Simulation summary

Ca on Al's site next to Si on Al's site in alpha-Al2O3 (R-3c) (charge +1, spin 1/2, about C1 symmetry, nucleus: O with 4 Al at 1.87 to 2.18 Å and 1 O at 2.12 Å, with the most spin) was studied in PBEsol on HSE06 geometries, where its Fermi contact hyperfine coupling a_iso of ¹⁷O equals -36.0 MHz, its anisotropic ¹⁷O hyperfine coupling constant b (A∥ = a + 2b) equals -64.5 MHz, its ¹⁷O NQCC equals -6.18 MHz and its site spin magnetisation (Voronoi-cell integration) equals 0.401 electrons.